r²SCAN+rVV10 predicts that germanium phosphide (No. 166) (600 K) has a κL ∥ a (within one 100 nm grain) of 15 W/m-K, a b-axis κph within one 100 nm crystallite of 15 W/m-K and a κL ∥ c (within one 100 nm grain) of 0.93 W/m-K.